First-principles data

the reaction AuCl(NH$_3$)(g) → AuCl(g) + NH$_3$(g) was studied in PBE0-D3(BJ)//ωB97X-D3(BJ) (remark: not checked against measurements), where its 0 K bond dissociation energy equals 1.99 eV. Within ωB97M-V//ωB97X-D3(BJ), the removal of one chlorine atom from an isolated AlCl2(PH3) molecule to leave AlCl(PH3) (remark: not checked against measurements) is found to have a 0 K bond dissociation energy of 3.21 eV. the gas-phase dissociation Zr(NMe2)2 → Zr(NMe2) + NMe2 was studied in PBE0-D3(BJ)//ωB97X-D3(BJ) (remark: not checked against measurements; a ground state's spin is unsure), where its 0 K bond dissociation energy equals 3.86 eV. the gas-phase dissociation ZnEt(NiPr2) → ZnEt + NiPr2 was studied in PBE0-D3(BJ)//ωB97X-D3(BJ) (remark: not checked against measurements), where its 0 K bond dissociation energy equals 2.90 eV. Within r2SCAN-D4//ωB97X-D3(BJ), the gas-phase dissociation Se(OEt)2 → Se(OEt) + OEt (remark: not checked against measurements; a structure keeps a stray imaginary mode) is found to have a 0 K bond dissociation energy of 2.22 eV. the gas-phase dissociation pyrrolidine → NC4H8 + H was studied in B2GP-PLYP-D3(BJ)//ωB97X-D3(BJ) (remark: not checked against measurements), where its 0 K bond dissociation energy equals 3.76 eV. gas-phase SeOF$_2$ fragmenting into SeOF and atomic fluorine was studied in CCSD(T)//ωB97X-D3(BJ) (remark: not checked against measurements), where its 0 K bond dissociation energy equals 3.77 eV. the gas-phase dissociation RuI2(CO)3 → RuI2(CO)2 + CO was studied in ωB97M-V//ωB97X-D3(BJ) (remark: not checked against measurements), where its 0 K bond dissociation energy equals 1.24 eV.